Computed values

tetragonal EuCo2Ge2 (space group I4/mmm, tetragonal) by WC → electronic DOS in a window of about ±0.2 eV centered on the Fermi energy 0.923 states/eV per atom, spin polarization near E_F 48.76 %, maximum site-projected spin moment 6.554 Bohr magnetons
Hf3RuIn2 (space group P4/mmm) by r²SCAN → ΔH_f -0.39 eV per atom
TiSe2 (space group Pbcn) by r²SCAN → distance from Ti to its farthest first-shell neighbor 2.713 Å
rhombohedral TaNbMoP3 (space group R3, rhombohedral) by TM → ΔH_f -0.93 eV per atom
monoclinic CaGe4O9 (space group C2, monoclinic) by MACE-MPA-0 (machine-learned potential) → lowest optical-branch frequency at the BZ center (negative for an imaginary mode) 100.0 cm^-1
hexagonal KYS2 (space group P63/mmc, hexagonal) by r²SCAN → calculated smallest valence-to-conduction band gap at the same k-point 3.418 eV
orthorhombic AuAg (space group Pmma, orthorhombic) by BEEF-vdW → electronic DOS in a window of about ±0.4 eV centered on the Fermi energy 0.287 states/eV per atom
tetragonal Ga4CO4 (space group I-4, tetragonal), under uniaxial strain of +1.5% in the [110] direction, other dimensions fixed by HSE06 → calculated energy gap 3.43 eV
tetragonal Y2RuAgC (space group P4/mmm, tetragonal) by rSCAN → calculated energy gap 0.00 eV
tetragonal Pb5S2Se3 (space group I4/mmm, tetragonal), under biaxial strain of -1.5% in the (001) plane by mBEEF → cell volume per atom 27.7 Å^3/atom
LiNi2P2 (space group I4/mmm), +4.5% biaxial strain in the (001) plane, other dimensions held by PBEsol+DMFT → maximum dynamically screened moment of a d shell in the paramagnetic state 0.073 Bohr magnetons, largest instantaneous d-shell magnetic moment 1.003 Bohr magnetons, quasiparticle mass enhancement 1.262
monoclinic Sc4TeSe5 (space group C2, monoclinic) by PBEsol (remark: doubtful) → CBM effective mass 1.16 m₀